monoclinic Ti₆AsPO (space group Cm) | WC | density of states within about 0.4 eV of the Fermi level 0.690 states/eV per atom | energy of mixing from Ti6As2O and Ti6P2O in the C2/m structure 1.510 meV/atom
V4MoAl (space group P4/mmm), Zn substituting for Al, 1 in 4 | GGA-PBEsol | density of states within about 0.4 eV of the Fermi level 0.951 states/eV per atom
rhombohedral Mg₂Ni₃B (space group R3̄m), Au atom occupying a Ni lattice site (Au_Ni), substituted fraction x = 1/12 | rev-vdW-DF2 | density of states within about 0.4 eV of the Fermi level 0.446 states/eV per atom
LaYRu2Zn (space group Imm2), neutral Y-on-Zn antisite, 30-atom cell | HSE06 | density of states within about 0.4 eV of the Fermi level 0.462 states/eV per atom